Compound  Symmetry  System  Functional  Remark  Result
4H-SiC  -  antisite C on the Si sublattice complexed with antisite Si on the C sublattice, 4H polytype, charge +1, Cs symmetry, local vibrational mode: the 3rd highest of 5, mostly of atoms other than the defect's C and Si, in a phonon gap  r2SCAN  less sure, as it changed much in a smaller cell  E_kin(atom)/E_kin(mode) for one C at 1.66 Å from the defect C 0.39; E_kin(atom)/E_kin(mode) for one C at 1.67 Å from the defect C 0.17; proportion of the vibrational mode's kinetic energy localised on the carbon of the defect 0.04; mode KE fraction on one nearby C 0.04; E_kin(atom)/E_kin(mode) for one C at 1.65 Å from the defect C 0.03
zinc-blende CdTe  F-43m  Na atom occupying a Cd lattice site complexed with interstitial H, charge 0, C3v symmetry, local vibrational mode: the 3rd highest of 4, 2-fold degenerate  r2SCAN  -  kinetic energy fraction of the mode localised on the 3rd largest contributor of the 3 Cd neighbours at 3.23 Å from the defect Na 0.03
wurtzite GaN  P63mc  In on Ga's site next to Mg on Ga's site, charge -1, Cs symmetry, local vibrational mode: the 2nd highest of 3, in a phonon gap  r2SCAN  -  normalized kinetic energy distribution (KED) weight of the Ga atom contributing 5th most to the mode out of 5 nearby 0.02; polar angle θ of the displacement relative to c (defect Mg) 89 deg
α-quartz GeO2  P3_121  Si atom occupying a Ge lattice site complexed with a Si atom occupying a Ge lattice site, charge 0, C1 symmetry, local vibrational mode: the 6th highest of 16  r2SCAN  may lie within the host's longitudinal optical band  mode kinetic energy fraction on the 4th largest contributor of the 4 O neighbours 1.63 Å from the defect's Si 0.05